orthorhombic TiMn3Ir4 (Cmmm) / SCAN (remark: the magnetic order is undecided) / magnetization M 0.4 μB/atom
tetragonal InVO4(100) surface (I41/amd) / r2SCAN meta-GGA / ionization energy 8.1 eV
delafossite AgAlO2 (R-3m) / r2SCAN meta-GGA / formation energy per atom -2.2 eV/atom
monoclinic MnFe3In4O12 (C2/c) / r²SCAN+U+rVV10 / density 6.21 g/cc / ΔE vs. competing phases 54 meV atom⁻¹
hexagonal AlHTe (P63/mmc) / r²SCAN+rVV10 / density 4.17 g/cc / ΔE vs. competing phases 123 meV atom⁻¹ / cohesive energy Ec 3.07 eV/atom / Fermi-level density of states 0.02 per eV per atom
monoclinic SrScZrAs3 (P21/m) / derived from r²SCAN and from the RPA on formation and cohesion (on r²SCAN's orbitals) / RPA–DFT formation energy discrepancy 0.11 eV/atom
monoclinic VMoSiO5 (C2/c) / r²SCAN+U / magnetization M 0.0 μB/atom
monoclinic TlAgS2(110) surface (P2/c) / r2SCAN meta-GGA / ionization energy 5.0 eV
hexagonal ThN (P63/mmc) / r2SCAN meta-GGA / shear elastic modulus 41 GPa / Young's modulus E 113 GPa
MgCrN2 (R-3m) / the relaxation of a second structure type (r²SCAN) / DFT bandgap difference (chalcopyrite minus original structure) 0.00 eV / volume change on transformation to the chalcopyrite structure 26.8 %
tetragonal Li6Nb4Mn5H30 (I4) / r2SCAN meta-GGA / density 3.93 g/cc / ΔE vs. competing phases 18 meV atom⁻¹ / cohesive energy Ec 2.91 eV/atom
monoclinic Rb3Bi2CuS5 (P2/c) / r²SCANh / theoretical Eg 1.5 eV